Computed values

orthorhombic La3SnGe [Fmmm, #69] by DFT-r2SCAN -> intraband plasma frequency 1.44 eV, RMS Fermi velocity 3.18 ×10⁵ m/s, ρ_0λ product 80.3 ×10⁻¹⁶ Ω m², lowest Drude plasma frequency 0.91 eV, Drude plasma energy (maximum over directions) 2.14 eV, best-axis ρλ 39.6 ×10⁻¹⁶ Ω m²
Sc4NiIr3 [I4/mmm] by DFT-r2SCAN -> K_0 161 GPa
orthorhombic Ti2AuIn [Pmmm, #47] by DFT-r2SCAN -> maximum spin moment within an atomic sphere 0.85 μB
V2ZnC MAX phase by DFT-r2SCAN -> real permittivity ε′ at 633 nm 3.3, imaginary part of the relative permittivity at 633 nm 20
orthorhombic Sr4In3Ga [Pmm2, #25] by DFT-r2SCAN -> resistivity × MFP, worst axis 109 ×10⁻¹⁶ Ω m²
La2HfPt4Ge3 [P-4m2] by DFT-r2SCAN -> density of states at the Fermi level 0.65 per eV per atom
monoclinic Au5Ge2Bi2 [C2/m, #12] by DFT-r2SCAN -> volume 24 A^3/atom
SrCuScTe3 [P21/m] by r²SCAN+rVV10 -> DOS effective mass m_d* of the conduction band 1.2 m0, 300 K effective density of conduction-band states N_C 3.2e+19 cm^-3, E_CB2 − E_CB1 0.35 eV, effective hole mass 0.55 m0, m*_DOS,h 0.99 m0, effective density of states in the valence band at 300 K 2.5e+19 cm^-3
tetragonal CaThV2O8 [I-4m2, #119] by DFT-r2SCAN -> in-plane (ab) electron effective mass 1.5 m0, electron mass parallel to the c-axis 1.3 m0
tetragonal HfTiCo2Ir2Zn2 [P-4m2, #115] by DFT-r2SCAN -> maximum spin moment within an atomic sphere 1.19 μB, energy change from the most favourable altermagnetic order to the most favourable competing order -6.9 meV per magnetic atom
orthorhombic La4SnP2 [Cmcm, #63] by r²SCAN+rVV10 -> average net Bader charge per La atom 1.40 e, average net Bader charge per Sn atom -1.91 e, average net Bader charge per P atom -1.85 e
monoclinic CH5O3P [P2_1/c, #14] by DFT-r2SCAN -> r2SCAN E_g w/o SOC 6.94 eV
orthorhombic CdSO4 [Cmcm, #63] by r²SCAN shifted to the HSE06 gap -> direct optical absorption onset E_onset at 1 μm⁻¹ 6.65 eV, calculated absorption edge offset above E_g 1.62 eV, direct optical absorption onset E_onset at 10 μm⁻¹ 7.32 eV, direct-transition absorption coefficient α(589 nm) 0.00 per μm, η_max of an ideal 0.5 μm thick solar cell (direct transitions only) 0.0 %
Tl3As2Br9 [Cm] by r²SCAN+rVV10 -> thallium 6s occupation number per atom 2.0, band center ε_6s − E_VBM of occupied Tl states -4.02 eV, thallium 6p occupation number per atom 0.7, arsenic 4s occupation number per atom 1.9, band center ε_4s − E_VBM of occupied As states -9.72 eV, arsenic 4p occupation number per atom 2.4
hexagonal K3RaI4 [P6_3/mmc, #194] by r²SCAN+rVV10 -> 6d-projected local density of states at the Fermi level per eV per radium atom 0.17, 5p-projected local density of states at the Fermi level per eV per iodine atom 0.002
orthorhombic Pr3Ag4Sn4 [Immm, #71] by DFT-r2SCAN -> formation energy from the elements -0.6 eV atom⁻¹
monoclinic Y2ScHfAs4 [P2/m, #10] by DFT-r2SCAN -> arsenic 4p occupation number per atom 4.0, DOS-weighted average of E − E_F over occupied As 4p states -3.30 eV
Rb2InSb2 [C2/m] by r²SCAN+rVV10 -> intraband plasma frequency 0.86 eV, RMS Fermi velocity 1.80 ×10⁵ m/s, ρ_0λ product 146 ×10⁻¹⁶ Ω m², lowest Drude plasma frequency 0.37 eV, Drude plasma energy (maximum over directions) 1.36 eV, best-axis ρλ 63.5 ×10⁻¹⁶ Ω m²
cubic EuGaF6 [Fm-3m, #225] by DFT-r2SCAN -> saturation magnetization 0.50 T
orthorhombic BaPb2Se3 [Immm, #71] by r²SCAN+rVV10 -> mean Ba Bader volume 27.1 Å3, mean Pb Bader volume 26.8 Å3, mean Se Bader volume 35.7 Å3
rhombohedral Li4Pa3PuS8 [R-3m, #166] by DFT-r2SCAN -> mean Li Bader volume 3.9 Å3, mean Pa Bader volume 20.9 Å3, mean Pu Bader volume 20.5 Å3, mean S Bader volume 29.1 Å3
monoclinic K2HfCl8 [C2/m, #12] by r²SCAN + spin-orbit coupling -> r2SCAN E_g w/ SOC 3.25 eV
orthorhombic Pd7Al2Si2 [Imm2, #44] by DFT-r2SCAN -> resistivity × MFP, worst axis 30.1 ×10⁻¹⁶ Ω m²
K2CaSi2O5(CO3) [P6322] by DFT-r2SCAN -> average electron effective mass 0.57 m0
SrMg2PtGe [I4mm] by DFT-r2SCAN -> density of states at the Fermi level 0.38 per eV per atom
Cs2MoC2O4S5 [Pna21] by r²SCAN shifted to the HSE06 gap -> long-wavelength index of refraction 2.00, ion-clamped dielectric constant 3.99, index of refraction n for 589 nm light 2.12, birefringence Δn at long wavelengths 0.077, birefringence at a wavelength of 589 nm 0.090, direct optical absorption onset E_onset at 1 μm⁻¹ 2.48 eV
rhombohedral FeRh4Si2 [R-3m, #166] by DFT-r2SCAN -> shear modulus of elasticity 95.0 GPa, Young's modulus E 250 GPa, Poisson ratio 0.32, ρ_calc 9.11 g/cm3, bulk modulus under hydrostatic loading 227 GPa, universal anisotropy index (5G_V/G_R + K_V/K_R − 6) 0.16
tetragonal Ta8Mn [I4/mmm, #139] by DFT-r2SCAN -> V_zz at the Mn nucleus 2.30 ×10²¹ V/m², Mn-site field-gradient asymmetry parameter 0.00, abs(C_Q) for Mn 18.4 MHz, frequency of the uppermost Mn NQR line 5.51 MHz
orthorhombic Mg5AgGa6 [Immm, #71] by DFT-r2SCAN -> imaginary dielectric function ε_2 (interband only) at 3 eV 12, imaginary dielectric function ε_2 (interband only) at 5 eV 2.3
orthorhombic TiTa3Nb2 [Cmmm, #65] by DFT-r2SCAN -> density of states at the Fermi level 1.33 per eV per atom
monoclinic Rb3AuCl6 [P2_1/c, #14] by r²SCAN+rVV10 -> average net Bader charge per Rb atom 0.87 e, average net Bader charge per Au atom 0.85 e, average net Bader charge per Cl atom -0.57 e
LaThN2I [P21/m] by r²SCAN+rVV10 shifted to the HSE06 gap -> long-wavelength index of refraction 2.35, ion-clamped dielectric constant 5.53, index of refraction n for 589 nm light 2.46, birefringence Δn at long wavelengths 0.137, birefringence at a wavelength of 589 nm 0.164, V-number 16